Computed values

* rhombohedral InBAsSb in R3m, at 1 GPa: DFT (PBEsol) unit-cell parameter a 3.302 Å, c lattice constant 25.97 Å, density 6.548 g/cm^3, average nearest-neighbor distance 2.283 Å, distance from arsenic to the closest atom in its first coordination shell 2.017 Å, longest As–neighbour distance in the first coordination sphere 2.017 Å
* ordered FeS₀.₅Te₀.₅, 2D sheet, +2.4% uniaxial strain in its plane, at right angles to a shortest lattice vector: DFT (PBEsol) (remark: doubtful) unit-cell parameter a 3.642 Å, cell parameter along the b axis 7.312 Å, average nearest-neighbor distance 2.202 Å, vertical height h between the lowest and highest atoms 3.229 Å, distance from sulfur to the closest atom in its first coordination shell 2.117 Å, longest S–neighbour distance in the first coordination sphere 2.153 Å
* AlBP2 in P3m1: DFT (PBE) density 2.568 g/cm^3, average nearest-neighbor distance 2.093 Å, unit-cell parameter a 3.519 Å, c lattice constant 6.016 Å, average distance from the Al site to its 4 nearest neighbors 2.301 Å
* ice VIII (water), -1% biaxial strain in the (001) plane: GW (G0W0@PBE) computed minimum direct energy gap 8.913 eV; vs expt.: unstrained H2O (ice, P63/mmc): optical gap 7.4 eV (ultraviolet absorption edge)
* YMn2O4 in I41/a: DFT (PBE) (remark: not the ground state) largest on-site spin moment 2.847 μB, relative energy E_rel (reference: C2/c structure) -127.4 meV per atom
* NbPt2Se3S3, sheet: DFT-LDA (remark: doubtful) work function φ 5.63 eV
* SnSiGe2 in Pmm2, at 3 GPa: DFT (PBE) unit-cell parameter a 4.094 Å, cell parameter along the b axis 4.131 Å, c lattice constant 5.825 Å, density 4.924 g/cm^3, average nearest-neighbor distance 2.480 Å, distance from germanium to the closest atom in its first coordination shell 2.437 Å
* tetragonal Sr₂FePtO₆ in P4/mmm: PET-OMat-S (machine-learned potential) bulk modulus B_0 136 GPa
* NaFeNbO4 in P4322: PBE+U largest on-site spin moment 3.730 μB
* wurtzite aluminum nitride in P6₃mc, -1.5% biaxial strain in the (0001) plane: MACE-MPA-0 (machine-learned potential) lowest Γ-point phonon frequency excluding acoustic modes (imaginary reported as negative) 220.2 1/cm
* orthorhombic NbW₃S₈ in Pmm2: PBE+D3(BJ) density of states N(E) averaged over approximately E_F ± 0.4 eV 0.228 states/eV per atom
* hexagonal TaMoN₂Br₂ in P-6m2: PBE+D3(BJ) formation energy -0.12 eV atom⁻¹